Computed values

optB86b-vdW+SOC gives Pd4Pt in Fmmm a N(E) within ~0.4 eV of E$_{F}$ of 1.622 states/eV per atom.

GFN1-xTB (tight binding) gives monoclinic GeSi$_{2}$C$_{3}$ in Cm, no. 8 (+1% biaxial strain in the (001) plane) a volume per atom of 12.1 Å^3/atom.

PBEsol+DMFT predicts that SnMoS4 in Pm has a highest long-lived on-site d-electron moment in the paramagnetic (PM) phase of 0.209 μ_B, a maximum short-time (τ = 0) d-shell moment of 1.775 μ_B and a quasiparticle mass renormalisation of 1.175.

r2SCAN+D3(BJ)-ATM predicts that tetragonal Sn$_{4}$Rh$_{4}$CaSr$_{3}$ in I4mm, no. 107 has a volume per atom of 24.9 Å^3/atom.

DFT-PBEsol gives trigonal Cu$_{2}$YLaSe$_{4}$ in P-3m1, no. 164 a one-third of the trace of the high-frequency dielectric tensor of 6.206 and a long-wavelength index of refraction (isotropic average) of 2.491.

DFT-PBEsol gives zinc-blende BP in F-43m (-1% uniaxial strain along [110]) a computed band gap of 1.00 eV. As measured, unstrained BP (F-43m) has a band gap of 2.1 eV.

DFT (LDA) predicts that LaCaNi4In2 in P-6m2 has a volume per atom of 18.5 Å^3/atom.

DFT (r2SCAN) gives cubic HfBa$_{6}$O$_{8}$ in Fm-3m, no. 225 (at 2 GPa) a computed smallest direct gap of 2.856 eV.